DFT results

Crystal	System	Theory	Remark	Result
Si_2Ge≡Ge• dangling bond with added F, near the SiO2/relaxed Si0.5Ge0.5(001) interface	0.5 Å into the Si0.5Ge0.5 from interface 2	r²SCAN	one site in one model; the site was built around H, so may be tight; a lower structure may be missing; not checked against measurements	binding energy of F relative to a free F atom (positive if bound), charge state 0 before and after binding 4.97 eV; binding energy of F in the p-type limit (EF at the Si0.5Ge0.5 VBM, free-atom reference, positive if bound) 4.88 eV; BE w.r.t. free F atom (positive = bound, midgap EF in Si0.5Ge0.5) 4.58 eV; F binding energy Eb (free-atom reference, positive if bound, EF at the Si0.5Ge0.5 CBM) 4.28 eV
F-decorated O vacancy near the interface of amorphous La2O3 on amorphous SiO2	1.8 Å into the amorphous La2O3 from interface 1	r²SCAN	one site in one model; a lower electronic state wasn't relaxed; not checked against measurements	binding energy of F relative to a free F atom (positive if bound), charge state 0 before and after binding 7.47 eV; energy released on binding a free F atom, with the Fermi level at the conduction-band minimum of amorphous La2O3 7.63 eV
N on O's site with added F near the interface of amorphous Al2O3 on amorphous InGaZnO4	6.5 Å into the amorphous InGaZnO4 from interface 1	HISS	one site in one model; includes a wider rearrangement of the stack; not checked against measurements	binding energy of F relative to a free F atom (positive if bound), charge state +2 before and after binding 3.96 eV
an In dangling bond (backed by two P and one O) with added F near the interface of HfO2 on In-terminated InP(001)	1.0 Å into the InP from interface 2, the lower cation-terminated (001) face of InP against HfO2	r²SCAN	one site in one model; the site was built around H, so may be tight; a lower structure may be missing; the passivant also bonds to other atoms; its depth differs with its charge; not checked against measurements	binding energy of F relative to a free F atom (positive if bound), charge state +1 before and after binding 2.86 eV